{"formula": "non-crystalline In–Ga–Zn oxide with [In]:[Ga]:[Zn] = 1:3:6", "case": "O atom (neighbours Ga at 1.78 Å (which has 3 O), Zn at 1.90 Å (4 O), Zn at 1.97 Å (5 O); 2.91 Å from the defect) at an O vacancy (charge +1; the missing O was bonded to 1 Ga and 3 Zn; nearest metals Ga at 1.8 Å, Zn at 1.9 Å, Zn at 2.1 Å, Zn at 2.6 Å and Zn at 3.3 Å)", "xc": "LAK on r2SCAN geometries", "remark": "not checked against measurements; a learned potential made the glass; this form is never the stable one in HSE06", "isotropic ¹⁷O hyperfine coupling [MHz]": -40.0, "principal ¹⁷O hyperfine value (smallest in size) [MHz]": -25.1, "principal ¹⁷O hyperfine value (middle in size) [MHz]": -25.5, "principal ¹⁷O hyperfine value (largest in size) [MHz]": -69.6}
{"formula": "amorphous InGaZnO4 (cooled at 270 K/ps)", "case": "O atom (neighbours Zn at 1.91 Å (which has 3 O), Zn at 1.93 Å (4 O), Zn at 2.07 Å (4 O), In at 2.24 Å (5 O); 2.67 Å from the defect) at an O vacancy (charge +1; the missing O was bonded to 2 In, 1 Ga and 1 Zn; nearest metals Ga at 1.9 Å, Zn at 2.0 Å, In at 2.2 Å, In at 2.3 Å and In at 3.7 Å)", "xc": "LAK on r2SCAN geometries", "remark": "not checked against measurements; a learned potential made the glass; it may ionize in a larger cell; this form is never the stable one in HSE06", "isotropic ¹⁷O hyperfine coupling [MHz]": -62.2, "principal ¹⁷O hyperfine value (smallest in size) [MHz]": -57.4, "principal ¹⁷O hyperfine value (middle in size) [MHz]": -57.5, "principal ¹⁷O hyperfine value (largest in size) [MHz]": -71.9}
{"formula": "amorphous oxide of In and Zn in the atomic ratio 1:3", "case": "O atom (neighbours Zn at 1.92 Å (which has 4 O), Zn at 1.94 Å (4 O), In at 2.05 Å (3 O); 2.83 Å from the defect) at an O vacancy (charge +1; the missing O was bonded to 2 In and 2 Zn; nearest metals In at 1.8 Å, In at 2.3 Å, Zn at 2.5 Å, Zn at 2.9 Å and Zn at 2.9 Å)", "xc": "LAK on r2SCAN geometries", "remark": "not checked against measurements; a learned potential made the glass; it may ionize in a larger cell; this form is never the stable one in HSE06", "isotropic ¹⁷O hyperfine coupling [MHz]": -74.0, "principal ¹⁷O hyperfine value (smallest in size) [MHz]": -56.0, "principal ¹⁷O hyperfine value (middle in size) [MHz]": -56.0, "principal ¹⁷O hyperfine value (largest in size) [MHz]": -110}
{"formula": "amorphous Ga-Zn oxide (Ga:Zn = 1:2)", "case": "O atom (neighbours Zn at 1.89 Å (which has 3 O), Ga at 1.93 Å (4 O), Zn at 2.02 Å (4 O), Zn at 2.31 Å (5 O); 2.36 Å from the defect) at an O vacancy (charge +1; the missing O was bonded to 1 Ga and 2 Zn; nearest metals Ga at 1.8 Å, Zn at 2.1 Å, Zn at 2.3 Å, Zn at 3.2 Å and Ga at 3.4 Å)", "xc": "HSE06 on r2SCAN geometries", "remark": "not checked against measurements; a learned potential made the glass; it may ionize in a larger cell; this form is never the stable one in HSE06", "isotropic ¹⁷O hyperfine coupling [MHz]": -122, "principal ¹⁷O hyperfine value (smallest in size) [MHz]": -111, "principal ¹⁷O hyperfine value (middle in size) [MHz]": -111, "principal ¹⁷O hyperfine value (largest in size) [MHz]": -145}